Crystal  Symmetry  Case  Method  Result
Mg2GeSiN4  Pc  temperature: 300  DFT (r2SCAN)  c-axis lattice thermal conductivity at 300 K from the Boltzmann transport equation with r2SCAN 58.28 W/(m·K)
orthorhombic Bi1 Cu1 Se1  Pmn2_1, #31  -  DFT (r2SCAN)  magnetic moment per atom 0.00 Bohr magnetons per atom